| Formula | Space group | Method | Result |
|---|---|---|---|
| Cd1 H2 O8 Se2 | P2$_{1}$/c | DFT (r2SCAN) | energy separation between the two highest valence bands 0.00 eV |
| Ge1 H1 Ti2 | I4/mcm | DFT (r2SCAN) | average volume of titanium atoms by Bader partitioning 11.3 Å3; average volume of germanium atoms by Bader partitioning 21.2 Å3; average volume of hydrogen atoms by Bader partitioning 6.1 Å3 |